{"formula": "quaternary Heusler TaFeCoAl", "xc": "r2SCAN", "formation energy [eV per atom]": -0.38}
{"formula": "monoclinic ScSbO4", "sg": "P2/c, no. 13", "xc": "r2SCAN", "calculated least direct gap [eV]": 3.71}
{"formula": "orthorhombic WSi2B2", "sg": "Aea2, no. 41", "xc": "r2SCAN", "density [g/cm³]": 7.79, "energy above competing phases [meV/atom]": 350, "cohesive energy [eV/atom]": 5.82}
{"formula": "monoclinic Mg2(SO4)S", "sg": "P2_1/c, no. 14", "xc": "r2SCAN+rVV10", "density [g/cm³]": 2.68, "energy above competing phases [meV/atom]": 90, "cohesive energy [eV/atom]": 4.65}
{"formula": "hexagonal Ta2CN", "sg": "P6_3/mmc, no. 194", "xc": "r2SCAN", "net magnetic moment [μB per atom]": 0.00}
{"formula": "orthorhombic Ca2La2O5", "sg": "Cmcm, no. 63", "xc": "r2SCAN", "net magnetic moment [μB per atom]": 0.00}
{"formula": "Cs4SiTe4", "sg": "P-43m", "xc": "r2SCAN+rVV10", "shear modulus [GPa]": 6, "Young's modulus [GPa]": 15}
{"formula": "LiMnSBr", "sg": "Pmn21", "xc": "r2SCAN+U+rVV10", "largest atomic moment [μB]": 4.29, "magnetisation [T]": 0.00, "lead of parallel spins over the best other order [meV per magnetic atom]": -60}
{"formula": "monoclinic Ta2VN5", "sg": "P2_1/m, no. 11", "xc": "r2SCAN", "volume [Å³ per atom]": 12.1}
{"formula": "monoclinic KBC2O6", "sg": "C2, no. 5", "xc": "HSE06", "calculated least direct gap [eV]": 7.99}
{"formula": "cubic LiScSn", "sg": "F-43m, no. 216", "xc": "r2SCAN", "volume [Å³ per atom]": 25.1}
{"formula": "rhombohedral Cu3AlO6", "sg": "R-3m, no. 166", "xc": "r2SCAN", "net magnetic moment [μB per atom]": 0.00}
{"formula": "monoclinic YNi4PSe4", "sg": "C2/m, no. 12", "xc": "r2SCAN+rVV10", "density [g/cm³]": 5.68, "energy above competing phases [meV/atom]": 231, "cohesive energy [eV/atom]": 4.48, "states at Fermi level [per eV per atom]": 0.70}
{"formula": "triclinic AlVO3", "sg": "P-1, no. 2", "xc": "r2SCAN+U", "density [g/cm³]": 4.03, "energy above competing phases [meV/atom]": 25}
{"formula": "tetragonal tungsten bronze K2TbNb5O15", "case": "(101)-oriented surface", "xc": "r2SCAN", "remark": "perhaps lowered by a distortion", "surface energy [J/m²]": 0.93}
{"formula": "cubic Li2Fe3Pd3Al8", "sg": "Pm-3m, no. 221", "case": "double counting: fixed, kelvin: 600", "xc": "PBEsol+DMFT at 600 K with a fixed double counting", "magnetic ions' share of the states at the poorer edge of the gap by DMFT, taken as 0 if there is no gap or a wide band sets it [%]": 0.00}
{"formula": "kyanite (Al2SiO5)", "xc": "diffusion Monte Carlo on cohesion (with LDA's fixed nodes)", "cohesive energy by diffusion Monte Carlo [eV per atom]": 6.45}
{"formula": "Ti3Ta3Mn6Ge2Si4", "sg": "P-62m", "xc": "r2SCAN", "volume [Å³ per atom]": 14.6}
{"formula": "Sr6Sn2NF", "sg": "Fm-3m", "xc": "r2SCAN+rVV10", "density [g/cm³]": 4.72, "energy above competing phases [meV/atom]": -46, "cohesive energy [eV/atom]": 3.81}
{"formula": "monoclinic CaCo3Cu5", "sg": "P2/m, no. 10", "xc": "r2SCAN", "volume [Å³ per atom]": 13.5}
{"formula": "monoclinic Ru2SiO7", "sg": "P2_1, no. 4", "xc": "r2SCAN+rVV10", "density [g/cm³]": 4.87, "energy above competing phases [meV/atom]": 32, "cohesive energy [eV/atom]": 5.45}
{"formula": "orthorhombic Sr2Cu3O5", "sg": "Cmmm, no. 65", "xc": "r2SCAN+U", "bulk modulus [GPa]": 115}
{"formula": "monoclinic MoTe", "sg": "C2/m, no. 12", "xc": "r2SCAN+rVV10", "volume [Å³ per atom]": 26.4}
{"formula": "tetragonal Fe6H", "sg": "P-4m2, no. 115", "xc": "r2SCAN", "volume [Å³ per atom]": 10.4}